Computed values

We ran ωB97M-V/SMD//B3LYP-D4 on Al-Sb bond breaking by acid hydrolysis (H3O⁺, aqueous) in the AlCl2(H2O)-SbH2 cluster model of AlSb (with 3 extra water molecules treated explicitly, 1 mol L⁻¹ etchant, via hydrolysis) (remark: this method missed its lab check; includes the metal's uptake of water; the metal may hold too few waters) and found that its electronic energy change on forming the reactant complex from the isolated reactants is -46.8 kJ/mol, its electronic energy of the transition state relative to the separated reactants (Al-Sb breaks and H transfer) is -20.4 kJ/mol and its electronic energy change from the isolated reactants to the product complex is -158.4 kJ/mol.
When hydrolytic cleavage of the silicon–oxygen bond of the SiO2 model compound SiF3-OSiH3 by H2O in an aqueous medium (associative pathway in pure water, 2 extra explicit H2O) is calculated with ωB97M-V/SMD//B3LYP-D4 (remark: this method missed its lab check), the electronic energy change on forming the reactant complex from the isolated reactants is -25.9 kJ/mol, the electronic energy ΔE of the first intermediate (an adduct) with the separated reactants as zero is -43.8 kJ/mol, the ΔE_elec of the H-transfer transition state TS2 vs. separated reactants is -30.4 kJ/mol, the ΔEel(separated reactants → adduct IM2) is -45.3 kJ/mol, the electronic energy of TS3 (H transfer) relative to the separated reactants is -26.8 kJ/mol and the electronic energy of the third intermediate (an adduct) with respect to the isolated reactants is -29.8 kJ/mol.
We ran ωB97M-V/SMD//B3LYP-D4 on Si–C bond cleavage in the SiC or SiCO cluster model Si(OH)3-CH2Si(OH)3 by HF in aqueous solution (3 added explicit waters, c(etchant) = 1 mol/L, along the associative path) (remark: this method missed its lab check) and found that its electronic energy change on forming the reactant complex from the isolated reactants is -49.9 kJ/mol, its electronic energy ΔE of transition state 1 (hydrogen transfer and Si–F bond formation) referenced to the free reactants is -2.1 kJ/mol, its electronic energy of the adduct intermediate relative to the separated reactants is -18.1 kJ/mol, its electronic energy at the second saddle point (breaking Si···C bond, 3 transfers of H) with the separated reactants taken as zero is 80.8 kJ/mol and its electronic energy change from the isolated reactants to the product complex is -158.0 kJ/mol.
We ran ωB97M-V/SMD//B3LYP-D4 on Sn–O bond cleavage in the tin silicate cluster model SnF3–OSi(OH)3 by HF with H3O⁺ in aqueous solution (3 additional explicit water molecules, 1 M preassociated etchant, incoming ligand binds to the metal first) (remark: this method missed its lab check; includes the metal's uptake of water; the metal may hold too few waters; forms with a further bridge, which can be much lower, were left out) and found that its electronic energy change on forming the reactant complex from the isolated reactants is -171.4 kJ/mol, its electronic energy ΔE of transition state 1 (hydrogen transfer and Sn–F bond formation) referenced to the free reactants is -132.6 kJ/mol, its electronic energy of the 1st intermediate (target bond intact, non-water ligand added to the metal) minus the sum of the electronic energies of the isolated reactants is -188.2 kJ/mol, its ΔE_elec of the H-transfer transition state TS2 vs. separated reactants is -179.7 kJ/mol, its electronic energy change from separated reactants to the second intermediate, in which the metal has gained a ligand other than water and the bond is still intact is -185.0 kJ/mol and its electronic energy of the tin–oxygen bond cleavage transition state (TS3) referenced to the infinitely separated reactants is -152.0 kJ/mol.
We ran ωB97M-V/SMD//B3LYP-D4 on Si-O bond cleavage in the Si(OH)3-OC(O)CH3 cluster model of deposited SiO2 by HF in aqueous solution (3 added explicit waters, c(etchant) = 1 mol/L, along the associative path) (remark: this method missed its lab check) and found that its electronic energy change on forming the reactant complex from the isolated reactants is -37.0 kJ/mol, its relative electronic energy of TS1 (Si–F formation and 2 H transfers, separated reactants taken as zero) is -17.3 kJ/mol, its electronic energy ΔE of the first intermediate (an adduct) with the separated reactants as zero is -64.1 kJ/mol, its ΔE_elec of the H-transfer transition state TS2 vs. separated reactants is -48.6 kJ/mol, its ΔEel(separated reactants → adduct IM2) is -48.9 kJ/mol and its E_elec of the Si–O cleavage/H-transfer transition state TS3 relative to the sum of the isolated reactant energies is -46.1 kJ/mol.
When the aqueous cleavage of the Si-P bond of SiF3-PH2 (a cluster model of phosphorus-doped silicon) by F⁻ (3 added explicit waters, c(etchant) = 1 mol/L, along the associative path) is calculated with ωB97M-V/SMD//B3LYP-D4 (remark: this method missed its lab check), the electronic energy change on forming the reactant complex from the isolated reactants is -17.1 kJ/mol, the electronic energy ΔE of the first intermediate (an adduct) with the separated reactants as zero is -95.3 kJ/mol, the electronic energy change from the separated reactants to the second transition state, in which a new Si–O bond is formed is -77.0 kJ/mol, the ΔEel(separated reactants → adduct IM2) is -92.1 kJ/mol, the ΔEel of TS3 relative to the separated reactants, Si-P cleavage and 3 H transfers is -37.6 kJ/mol and the electronic energy change from the isolated reactants to the product complex is -173.1 kJ/mol.
When cleavage of Si(C(CH3)3)(OH)2-OSiH3 at its Si-O bond by the HF2⁻ anion in water, as a cluster model for a low-k film or a silane monolayer (3 added explicit waters, c(etchant) = 1 mol/L, along the associative path) is calculated with ωB97M-V/SMD//B3LYP-D4 (remark: this method missed its lab check), the electronic energy change on forming the reactant complex from the isolated reactants is -47.8 kJ/mol, the electronic energy of the Si–F bond-forming first transition state with respect to the separated reactants is -4.2 kJ/mol, the electronic energy of the adduct intermediate relative to the separated reactants is -18.2 kJ/mol, the E_elec(TS2, Si–O breaking and H transfer) − E_elec(separated reactants) is -7.7 kJ/mol and the electronic energy change from the isolated reactants to the product complex is -57.4 kJ/mol.
We ran ωB97M-V/SMD//B3LYP-D4 on the wet-etch scission of the Si-O bond in the silicon oxynitride cluster Si(NH2)(OH)2-OSiH3 by HF plus H3PO4 (3 more waters included explicitly, 1 mol dm⁻³ etchant with its components already associated, proceeds associatively) (remark: this method missed its lab check) and found that its electronic energy change on forming the reactant complex from the isolated reactants is -67.3 kJ/mol, its electronic energy of the Si–F bond-forming first transition state with respect to the separated reactants is -57.4 kJ/mol, its electronic energy of the adduct intermediate relative to the separated reactants is -113.7 kJ/mol, its electronic energy at the second saddle point (breaking Si···O bond, 2 transfers of H) with the separated reactants taken as zero is -59.0 kJ/mol and its electronic energy change from the isolated reactants to the product complex is -65.9 kJ/mol.
When the aqueous cleavage of the Si-Si bond of SiF-Si at a corner of a ten-atom cage cut from silicon and capped with H, as on a (111) face (a cluster model of silicon) by HF with H3O⁺ (3 more waters included explicitly, 1 mol dm⁻³ etchant with its components already associated, proceeds associatively) is calculated with ωB97M-V/SMD//B3LYP-D4 (remark: this method missed its lab check), the electronic energy change on forming the reactant complex from the isolated reactants is -27.7 kJ/mol, the electronic energy ΔE of transition state 1 (hydrogen transfer and Si–F bond formation) referenced to the free reactants is 10.3 kJ/mol, the electronic energy of the adduct intermediate relative to the separated reactants is 8.7 kJ/mol, the ZPE-uncorrected electronic energy of TS2 relative to separated reactants, Si-Si breaking plus H transfer is 59.1 kJ/mol and the electronic energy change from the isolated reactants to the product complex is -108.1 kJ/mol.
We ran ωB97M-V/SMD//B3LYP-D4 on the aqueous oxidation of the Si-H bond of Si(SiH3)F2-H (a cluster model of silicon) by H2O2 with HF (3 additional explicit water molecules, 1 M preassociated etchant, stepwise oxidation) (remark: this method missed its lab check) and found that its electronic energy change on forming the reactant complex from the isolated reactants is -24.0 kJ/mol, its electronic energy ΔE of transition state 1 (hydrogen transfer and Si–O bond formation) referenced to the free reactants is -14.0 kJ/mol, its electronic energy of the adduct intermediate relative to the separated reactants is -13.7 kJ/mol, its TS2 electronic energy relative to the reactant asymptote, concerted H-O formation, Si-H and O-O cleavage with H transfer is 39.8 kJ/mol and its electronic energy change from the isolated reactants to the product complex is -519.5 kJ/mol.
We ran ωB97M-V/SMD//B3LYP-D4 on aqueous-phase scission of the silicon–oxygen bond in Si(OSiH3)(OH)2-OSiH3 (a molecular model for SiO2) by the OH⁻ ion (6 added explicit waters, c(etchant) = 1 mol/L, along the associative path) (remark: this method missed its lab check) and found that its electronic energy change on forming the reactant complex from the isolated reactants is -97.6 kJ/mol, its electronic energy ΔE of transition state 1 (hydrogen transfer and Si–O bond formation) referenced to the free reactants is -40.7 kJ/mol, its electronic energy of the adduct intermediate relative to the separated reactants is -81.2 kJ/mol, its electronic energy of TS2 (Si-O bond cleavage) relative to the separated reactants is -54.1 kJ/mol and its electronic energy change from the isolated reactants to the product complex is -90.2 kJ/mol.
When the aqueous cleavage of the Si-Ge bond of Si(GeH3)(OH)2-GeH3 (a cluster model of SiGe) by HF (no further explicit waters, etchant at 1 mol/L, direct path with no adduct) is calculated with ωB97M-V/SMD//B3LYP-D4 (remark: this method missed its lab check), the electronic energy change on forming the reactant complex from the isolated reactants is -29.9 kJ/mol, the apparent electronic barrier ΔE‡ from the separated reactants, Si-F forms, Si-Ge breaks and H transfer is 126.3 kJ/mol and the electronic energy change from the isolated reactants to the product complex is -152.2 kJ/mol.
When aqueous-phase scission of the silicon–germanium bond in SiF3-Ge(GeH3)3 (a molecular model for SiGe) by the HF2⁻ ion (3 added explicit waters, c(etchant) = 1 mol/L, along the associative path) is calculated with ωB97M-V/SMD//B3LYP-D4 (remark: this method missed its lab check), the electronic energy change on forming the reactant complex from the isolated reactants is -41.9 kJ/mol, the electronic energy ΔE of the first intermediate (an adduct) with the separated reactants as zero is -80.1 kJ/mol, the ΔEel of the second saddle point vs. separated reactants, Si-F forms and H transfer is -63.3 kJ/mol, the ΔEel(separated reactants → adduct IM2) is -94.7 kJ/mol, the E_rel(Int3) vs. separated reactants, bond broken, new group on the centre is -82.1 kJ/mol and the electronic energy ΔE of transition state 4 (H transfer) with respect to the free reactants is -73.1 kJ/mol.
We ran ωB97M-V/SMD//B3LYP-D4 on rupture of the Sn–O linkage of Sn(OH)3-OSn(OH)3 (a molecular model of SnO2) in water on attack by HO2⁻ (whose O–O linkage stays intact) (1 M etchant, 3 more waters treated explicitly, bond from the metal to the incoming group forms first) (remark: this method missed its lab check; includes the metal's uptake of water; the metal may hold too few waters; forms with a further bridge, which can be much lower, were left out) and found that its electronic energy change on forming the reactant complex from the isolated reactants is -215.4 kJ/mol, its electronic energy of the 1st intermediate (target bond intact, non-water ligand added to the metal) minus the sum of the electronic energies of the isolated reactants is -224.5 kJ/mol and its ΔE_elec of the H-transfer transition state TS2 vs. separated reactants is -219.5 kJ/mol.